Simulation summary

With vdW-DF-cx, we obtain for Sc2LiAgHf2Se8 in Imm2 (remark: doubtful: it includes the strain energy of another functional's geometry) an alloy formation enthalpy from the Imma parent compounds ScLiHfSe4 and ScAgHfSe4 of 0.647 meV atom⁻¹.